one Cl2 molecule on free-standing monolayer h-BN with a ten-atom hole (two fused rings) whose 8 rim atoms each carry one H, the relaxed defect's two sides differ, and one is called the upper, at the transition state for passing through
functional: r2SCAN+rVV10
remark: the molecule can also react with the sheet; within the noise
harmonic wavenumber of the guest with the sheet held still (3rd highest mode): 89 cm-1
harmonic wavenumber of the guest with the sheet held still (4th highest mode): 44 cm-1
harmonic wavenumber of the guest with the sheet held still (5th highest mode, negative if imaginary): -19 cm-1
imaginary wavenumber along the path with the sheet held still: 51 cm-1